Simulation summary

Cu (Fm-3m), (111) surface, t_film = 10.3 Å by PET-MAD-S 1.6 (machine-learned potential) → surface energy γ 1.59 J/m²; vs experiment: Cu (Fm-3m): mean surface energy 1.7 J/m² (approximate, solid-vapour)
HfTi2 (C2/m), (100) surface, 9.7 Å film by PET-MAD-S 1.6 (machine-learned potential) → surface energy γ 1.87 J/m²
Zr2CS MAX phase (P6_3/mmc), (11-20) surface, t_film = 6.8 Å by DFT (r2SCAN) (remark: doubtful: it includes the strain energy of another functional's geometry) → surface energy γ 2.37 J/m²
FeB-type TiSi, (001) surface, t_film = 10.0 Å by DFT (r2SCAN) → surface energy γ 2.58 J/m²
TiNb3C2N2 (P-6m2), (11-20) surface, 7.6 Å film by DFT (r2SCAN) → surface energy γ 3.06 J/m²
InAlO3 (C2/m), (100) surface, t_film = 6.4 Å by DFT (LDA) (remark: doubtful: it includes the strain energy of another functional's geometry) → surface energy γ 0.72 J/m²
InAuSb2 (P3m1), (11-20) surface, t_film = 4.3 Å by DFT-PBE (remark: doubtful: it includes the strain energy of another functional's geometry) → surface energy γ 0.32 J/m²
InAlPAs (P3m1), (11-20) surface, 4.1 Å film by DFT-PBE → surface energy γ 0.46 J/m²